{"compound": "association complex formed by MoBr4 and BCl3 in the gas phase before they exchange ligands to yield MoBr3Cl and BBrCl2", "system": "triplet", "method": "ωB97X-D3(BJ)", "d(Mo–Br) for the bond broken by the reaction [Å]": 2.37, "MBO(Mo–Br) for the bond broken during the reaction": 1.13, "d(B–Cl) for the bond broken by the reaction [Å]": 1.74, "MBO(B–Cl) for the bond broken during the reaction": 1.28, "Mo–Cl distance (bond formed in the reaction) [Å]": 3.73, "MBO(Mo–Cl) for the bond formed during the reaction": 0.04}
{"compound": "ligand-transfer intermediate in the gas-phase reaction MoBr4 + Al(CH3)3 → Mo(CH3)Br3 + Al(CH3)2Br", "system": "triplet, with both the old and the new bonds", "method": "ωB97X-V", "d(Mo–Br) for the bond broken by the reaction [Å]": 2.79, "MBO(Mo–Br) for the bond broken during the reaction": 0.53, "d(Al–C) for the bond broken by the reaction [Å]": 2.11, "MBO(Al–C) for the bond broken during the reaction": 0.53, "Mo–C distance (bond formed in the reaction) [Å]": 2.28, "MBO(Mo–C) for the bond formed during the reaction": 0.70}